orthorhombic Zr2TaRu6Al3 (Cmmm, no. 65); PET-OMAD-S (machine-learned potential); bulk modulus 203 GPa
orthorhombic ordered Cd0.5Hg0.5S0.75Se0.25 (Amm2, no. 38); DFT-PBEsol; bulk modulus 58 GPa
tetragonal LaCu2B2C (I4/mmm, no. 139); DFT-PBEsol; bulk modulus 142 GPa
monoclinic Sr3Mg2CoO6 (C2, no. 5); rigid-ion Morse (force field); bulk modulus 78 GPa
SrInSn (P63mc); DFT-HSE06; bulk modulus 34 GPa
monoclinic Ca2LaNbO6 (C2/m, no. 12); SevenNet-l3i5+D3(BJ) (machine-learned potential); bulk modulus 128 GPa
rhombohedral LaNiAuGa (R3m, no. 160); DFT-PBEsol; bulk modulus 94 GPa
MgNi2Si2 (I4/mmm); PET-OMat-S (machine-learned potential); bulk modulus 122 GPa
tetragonal IrRh2Zn (I-4m2, no. 119); SevenNet-0 (machine-learned potential); bulk modulus 230 GPa
monoclinic Rb2TeBrCl5 (Cm, no. 8); DFT-PBEsol; bulk modulus 11 GPa
tetragonal W5NbAl2 (P-4m2, no. 115); DFT-PBEsol; bulk modulus 252 GPa
In4PAsN2 (P-42m); PET-OMAD-S (machine-learned potential); bulk modulus 84 GPa